r²SCAN predicts that the (141) surface of W2Mo2C3 (space group Pmn21) has a surface energy of 3.3 J/m2.
the study of a defect (r2SCAN+rVV10, against HSE06's band edges) gives substitutional Si on the Sb site (Si$_\text{Sb}$) in tetragonal ordered Ga$_{0.5}$Al$_{0.5}$Sb (space group P$\bar{4}$m2) a defect's formation energy in mid-gap, under the growth that favours it of 0.32 eV.
r2SCAN+rVV10 gives PtPbBi (space group F-43m) an energy of formation of -0.2 eV/atom.
r2SCAN+U gives BaMn(PO4)2 (space group C2/m) a shear modulus of 52 GPa and a Young's modulus of 127 GPa.
r²SCAN predicts that trigonal Mo$_{4}$Ti$_{3}$Zr$_{3}$Te$_{3}$Se$_{4}$S$_{13}$ (space group P3) has a density of 4.49 g/cm³, an energy above competing phases of 24 meV/atom, a cohesive energy of 4.86 eV/atom and a states at Fermi level of 0.04 per eV per atom.
HSE06 predicts that orthorhombic ZnCd$_{2}$Se$_{3}$ (space group Imm2) has an energy of formation of -0.8 eV/atom.
r²SCAN gives monoclinic Al$_{2}$O$_{3}$ (space group C2/c) a density of 3.64 g/cm³ and a cohesive energy of 6.42 eV/atom. Measurements on Al2O3 (phase not stated) find a density of 3.99 g/cm³ (theoretical density). Measurements on Al2O3 (α, R-3c) find a cohesive energy of 6.326 eV per atom (0 K, from formation enthalpies).
r2SCAN+rVV10 predicts that the (10-1) surface of Cs4Bi2O5 (space group P21/m) has a surface energy of 0.3 J/m2.
r²SCAN predicts that a (102)-oriented monoclinic V$_{2}$LaSr$_{5}$O$_{7}$N$_{3}$ surface (space group P2$_{1}$) (remark: on (102), next to La, N and Sr) has a barrier to splitting adsorbed H2 in r2SCAN of 0.08 eV, an energy of H2's fragments side by side in r2SCAN of -0.94 eV and a transition-state energy for splitting H2 in r2SCAN of -0.07 eV.
r²SCAN predicts that Nb8NiBeSi2 (space group P422) has a volume of 16 Å³/atom.
r²SCAN gives CaYSc4O8 (space group P21/m) an energy of formation of -3.7 eV/atom.
r²SCAN predicts that the (111) surface of MnMoN2 (space group Pbcm) has a surface energy of 2.4 J/m2.
r2SCAN+rVV10 predicts that cubic Sc$_{2}$GeSe$_{4}$ (space group Fd$\bar{3}$m) (spin-paired calculation) has a density of 4.46 g/cm³ and a cohesive energy of 4.71 eV/atom.
r2SCAN+U+rVV10 predicts that a (20$\bar{1}$)-oriented monoclinic W$_{2}$V$_{2}$O$_{11}$ surface (space group C2/m) has a surface energy of 0.6 J/m2.
r²SCAN predicts that a (001)-oriented monoclinic Mg$_{2}$Ag$_{2}$SrLi$_{4}$Na$_{3}$Te$_{8}$ surface (space group C2/m) has a surface energy of 0.4 J/m2.
r²SCAN gives monoclinic LuSiO$_{2}$N (space group C2/c) a volume of 13 Å³/atom.
r2SCAN+rVV10 predicts that orthorhombic Sn$_{4}$Y$_{4}$BaSe (space group Pmmn) (spin-paired calculation) has an energy of formation of -1.2 eV/atom.
r2SCAN+U+rVV10 predicts that orthorhombic ReCuO$_{4}$ (space group Pbcn) has a volume of 12 Å³/atom.
the study of a defect in DD-RSH-CAM (with r2SCAN+rVV10's lattice and size correction) gives a S vacancy in RbAg₂AsS₄ (space group P3₁21) a defect's donor level by DD-RSH-CAM, below the conduction-band bottom of 2.48 eV, a defect's acceptor level by DD-RSH-CAM, above the valence-band top of 2.93 eV and a distance of the anion vacancy's deepest level from a band edge, by DD-RSH-CAM of 0.61 eV.
r²SCAN gives K8Tl3MgNbO3F12 (space group I4mm) a shear modulus of 19 GPa and a Young's modulus of 50 GPa.
HSE06, as a correction to r2SCAN+rVV10 gives the (001) surface of Hg3Al2Sn6I16Cl8 (space group P-1) an ionisation energy by HSE06 of 8.11 eV.
HSE06+D3 gives monoclinic GaLiRbCsAs$_{2}$ (space group C2/m) a volume of 26 Å³/atom.
r²SCAN predicts that a (111)-oriented L12 Au$_{3}$Pt surface has an adsorption energy of whole H2S in r2SCAN of -0.92 eV.
r²SCAN predicts that BaGe2O5 (space group Cmce) has a net moment of 0.0 μB/atom.